Simulation summary

| Formula | Case | Method | Remark | Result |
|---|---|---|---|---|
| α-PbO2-type TiO2 with 3 Ta for Ti and 1 Li for Ti in 16 formula units | lowest arrangement found, stress-free, space group C2 | r2SCAN+rVV10 | not checked against measurements; the α-PbO2-type cell's phonons weren't tested | shortest cell length 4.571 Å; length of the intermediate cell axis 4.930 Å; longest lattice parameter 5.541 Å; cell volume divided by the number of formula units 31.22 Å3; maximum atomic displacement from ideal positions 0.12 Å |
| wurtzite AlN | Ge on the Al site complexed with Be on the Al site (Ge_Al–Be_Al), charge -1, spin 1/2, about Cs symmetry, nucleus: Al with 4 N at 1.89 to 1.91 Å, 2.94 Å from the atom with the most spin, mean of 2 alike, the higher in isotropic coupling's size of 2 such | r2SCAN on HSE06 geometries | this charge is never the stable one; the isotropic part lacks core polarization | isotropic ²⁷Al HFCC -10.9 MHz; ²⁷Al anisotropic hyperfine constant b (A∥ = a + 2b) 1.61 MHz |